Density, by material and method

### InS (Pnnm)
| source | value | notes |
|---|---|---|
| DFT-r2SCAN | 4.908 g/cm³ | calculated |
| DFT-HSE06 | 4.77 g/cm³ | calculated |
| DFT-PBE | 4.671 g/cm³ | calculated |
| experiment | 5.2 g/cm³ | orthorhombic, 298 K |

### Cr2As (P4/nmm)
| source | value | notes |
|---|---|---|
| DFT-PBE | 7.37 g/cm³ | calculated |
| DFT-r2SCAN | 6.36 g/cm³ | calculated |
| r2SCAN+rVV10 | 6.47 g/cm³ | calculated |
| experiment | 7.04 g/cm³ | - |

### 27R-SiC (R3m)
| source | value | notes |
|---|---|---|
| DFT-PBE | 3.17 g/cm³ | calculated |
| DFT-PBEsol | 3.216 g/cm³ | calculated |
| DFT-HSE06 | 3.24 g/cm³ | calculated |
| experiment | 3.21 g/cm³ | 27R |

### FeSiO3 orthopyroxene
| source | value | notes |
|---|---|---|
| r2SCAN+U+rVV10 | 4.03 g/cm³ | calculated |
| r2SCAN+U | 3.97 g/cm³ | calculated |
| experiment | 3.998 g/cm³ | ferrosilite, at STP |

### Mg2Ga (P-62c)
| source | value | notes |
|---|---|---|
| DFT-PBE | 3.23 g/cm³ | calculated |
| DFT-r2SCAN | 3.33 g/cm³ | calculated |
| DFT-PBEsol | 3.329 g/cm³ | calculated |
| experiment | 3.25 g/cm³ | single crystal, X-ray density |

### Al2CrS4 (Fd-3m)
| source | value | notes |
|---|---|---|
| DFT-r2SCAN | 3.03 g/cm³ | calculated |
| experiment | 3.19 g/cm³ | spinel, X-ray density |
| experiment | 3.18 g/cm³ | spinel, X-ray density |

### Mg2FeH6 (Fm-3m)
| source | value | notes |
|---|---|---|
| DFT-HSE06 | 2.892 g/cm³ | calculated |
| DFT-r2SCAN | 2.85 g/cm³ | calculated |
| DFT-PBE | 2.8 g/cm³ | calculated |
| experiment | 2.76 g/cm³ | - |
| experiment | 2.72 g/cm³ | - |
| experiment | 2.74 g/cm³ | - |

### LaB3O6 (C2/c)
| source | value | notes |
|---|---|---|
| DFT-r2SCAN | 4.2 g/cm³ | calculated |
| DFT-PBE | 4.1 g/cm³ | calculated |
| DFT-PBEsol | 4.26 g/cm³ | calculated |
| experiment | 4.18 g/cm³ | monoclinic, single crystal |
| experiment | 4.2 g/cm³ | single crystal, X-ray density, X-ray diffraction |
| experiment | 4.219 g/cm³ | single crystal, calculated from X-ray cell |

### Ge(SeO3)2 (P21/c)
| source | value | notes |
|---|---|---|
| DFT-PBE | 4.31 g/cm³ | calculated |
| DFT-HSE06 | 4.2 g/cm³ | calculated |
| DFT-r2SCAN | 4.257 g/cm³ | calculated |
| experiment | 4.336 g/cm³ | α, monoclinic, single crystal, X-ray density from lattice parameters |

### gahnite (ZnAl2O4)
| source | value | notes |
|---|---|---|
| DFT-PBE | 4.454 g/cm³ | calculated |
| DFT-r2SCAN | 4.62 g/cm³ | calculated |
| DFT-PBEsol | 4.587 g/cm³ | calculated |
| experiment | 4.6 g/cm³ | gahnite, single crystal |
| experiment | 4602 kg/m³, or 4.602 g/cm³ | gahnite, 293 K |
| experiment | 4.55 g/cm³ | gahnite, specific gravity of mineral |
| experiment | 4.5 g/cm³ | - |

### WSe2 (P63/mmc)
| source | value | notes |
|---|---|---|
| DFT-PBE | 7.79 g/cm³ | calculated |
| HSE06+D3 | 10 g/cm³ | calculated |
| experiment | 9.32 g/cm³ | - |
| experiment | 9.2 g/cm³ | - |
| experiment | 9.35 g/cm³ | 2H |
| experiment | 9.4 g/cm³ | 2H |

### Ba3BP3O12 (Ibca)
| source | value | notes |
|---|---|---|
| DFT-r2SCAN | 4.15 g/cm³ | calculated |
| PBE0 | 4.12 g/cm³ | calculated |
| experiment | 4.17 g/cm³ | orthorhombic, calculated from X-ray cell |
| experiment | 4.209 g/cm³ | orthorhombic, calculated from X-ray cell |
| experiment | 4.208 g/cm³ | orthorhombic |

### SrSi2 (I41/amd)
| source | value | notes |
|---|---|---|
| DFT (LDA) | 3.69 g/cm³ | calculated |
| experiment | 3.51 g/cm³ | α-ThSi2 type, high-pressure high-temperature synthesised form, X-ray diffraction |

### zircon-type YVO4
| source | value | notes |
|---|---|---|
| DFT-PBEsol | 4.29 g/cm³ | calculated |
| PBE0 | 4.26 g/cm³ | calculated |
| DFT-HSE06 | 4.26 g/cm³ | calculated |
| experiment | 4.22 g/cm³ | 298 K |
| experiment | 4.25 g/cm³ | zircon, calculated from X-ray cell |

### CoSbS (P213)
| source | value | notes |
|---|---|---|
| DFT-r2SCAN | 7.12 g/cm³ | calculated |
| DFT-PBE | 7.081 g/cm³ | calculated |
| DFT-PBEsol | 7.416 g/cm³ | calculated |
| experiment | 7.08 g/cm³ | ullmannite type, high-pressure modification, 298 K, X-ray density |

### Ba3ZnNb2O9 (P-3m1)
| source | value | notes |
|---|---|---|
| PBE0 | 6.54 g/cm³ | calculated |
| r2SCANh | 6.54 g/cm³ | calculated |
| DFT-r2SCAN | 6.5 g/cm³ | calculated |
| experiment | 6.511 g/cm³ | 1:2 ordered hexagonal perovskite, theoretical density from lattice parameters |